Relaxed structures from a DFT study of perovskite SrZrO3 with 1 Zn for Zr and 2 Ta for Zr in 8 formula units; lowest arrangement found, stress-free

They can include metastable forms, forms that only their symmetry keeps from distorting, and reference structures, such as a clean host or a free molecule. Many lattices were held, and may come from another functional. Learned potentials proposed many of the starting structures, and made any amorphous part.

A crystal, started in the perovskite structure (Sr8Ta2ZnZr5O24), relaxed in PBEsol with the lattice free:
{"group": "P-1", "cell": {"a": 8.09, "b": 8.11, "c": 8.128, "alpha": 89.95, "beta": 89.64, "gamma": 89.92}, "sites": [["O", "2i", 0.0217, 0.7518, 0.4475], ["O", "2i", 0.0293, 0.5462, 0.7518], ["O", "2i", 0.0348, 0.9505, 0.7489], ["O", "2i", 0.0538, 0.251, 0.9657], ["O", "2i", 0.2508, 0.4709, 0.4715], ["O", "2i", 0.2523, 0.955, 0.0389], ["O", "2i", 0.2568, 0.0315, 0.4652], ["O", "2i", 0.2569, 0.5399, 0.0306], ["O", "2i", 0.4638, 0.0277, 0.7443], ["O", "2i", 0.4672, 0.7627, 0.5206], ["O", "2i", 0.4679, 0.2557, 0.035], ["O", "2i", 0.4692, 0.4715, 0.7636], ["Sr", "2i", 0.237, 0.2568, 0.2461], ["Sr", "2i", 0.2486, 0.2606, 0.7242], ["Sr", "2i", 0.2682, 0.742, 0.7559], ["Sr", "2i", 0.2745, 0.738, 0.2706], ["Ta", "1e", 0.5, 0.5, 0], ["Ta", "1f", 0.5, 0, 0.5], ["Zn", "1h", 0.5, 0.5, 0.5], ["Zr", "1a", 0, 0, 0], ["Zr", "1b", 0, 0, 0.5], ["Zr", "1c", 0, 0.5, 0], ["Zr", "1d", 0.5, 0, 0], ["Zr", "1g", 0, 0.5, 0.5]]}

A crystal, started in the perovskite structure (Sr8Ta2ZnZr5O24), relaxed in r2SCAN+rVV10 with the lattice free:
{"group": "P-1", "cell": {"a": 8.105, "b": 8.127, "c": 8.14, "alpha": 89.98, "beta": 89.81, "gamma": 89.94}, "sites": [["O", "2i", 0.0197, 0.7518, 0.4485], ["O", "2i", 0.0261, 0.5462, 0.7519], ["O", "2i", 0.0347, 0.9508, 0.7489], ["O", "2i", 0.052, 0.2511, 0.9645], ["O", "2i", 0.2512, 0.4741, 0.4748], ["O", "2i", 0.2525, 0.9562, 0.0391], ["O", "2i", 0.2572, 0.028, 0.4651], ["O", "2i", 0.2574, 0.5395, 0.0276], ["O", "2i", 0.4637, 0.0244, 0.7439], ["O", "2i", 0.4668, 0.256, 0.0305], ["O", "2i", 0.4716, 0.7626, 0.5185], ["O", "2i", 0.4724, 0.4753, 0.7633], ["Sr", "2i", 0.2402, 0.2574, 0.248], ["Sr", "2i", 0.2509, 0.2608, 0.7261], ["Sr", "2i", 0.2675, 0.7411, 0.7526], ["Sr", "2i", 0.2721, 0.7381, 0.2693], ["Ta", "1e", 0.5, 0.5, 0], ["Ta", "1f", 0.5, 0, 0.5], ["Zn", "1h", 0.5, 0.5, 0.5], ["Zr", "1a", 0, 0, 0], ["Zr", "1b", 0, 0, 0.5], ["Zr", "1c", 0, 0.5, 0], ["Zr", "1d", 0.5, 0, 0], ["Zr", "1g", 0, 0.5, 0.5]]}

A crystal, started in the perovskite structure (Sr8Ta2ZnZr5O24), relaxed in LDA with the lattice free:
{"group": "P-1", "cell": {"a": 8.022, "b": 8.035, "c": 8.055, "alpha": 89.95, "beta": 89.61, "gamma": 89.91}, "sites": [["O", "2i", 0.0211, 0.7517, 0.4447], ["O", "2i", 0.0301, 0.5485, 0.7517], ["O", "2i", 0.0363, 0.9481, 0.7489], ["O", "2i", 0.0571, 0.251, 0.965], ["O", "2i", 0.2515, 0.4709, 0.4707], ["O", "2i", 0.2522, 0.9525, 0.0408], ["O", "2i", 0.2567, 0.0312, 0.4632], ["O", "2i", 0.2568, 0.542, 0.0312], ["O", "2i", 0.4617, 0.0282, 0.7444], ["O", "2i", 0.4663, 0.2556, 0.0359], ["O", "2i", 0.4678, 0.7615, 0.5209], ["O", "2i", 0.4687, 0.4713, 0.7626], ["Sr", "2i", 0.2357, 0.2566, 0.2456], ["Sr", "2i", 0.249, 0.2608, 0.723], ["Sr", "2i", 0.2696, 0.7418, 0.757], ["Sr", "2i", 0.2756, 0.7376, 0.2718], ["Ta", "1e", 0.5, 0.5, 0], ["Ta", "1f", 0.5, 0, 0.5], ["Zn", "1h", 0.5, 0.5, 0.5], ["Zr", "1a", 0, 0, 0], ["Zr", "1b", 0, 0, 0.5], ["Zr", "1c", 0, 0.5, 0], ["Zr", "1d", 0.5, 0, 0], ["Zr", "1g", 0, 0.5, 0.5]]}
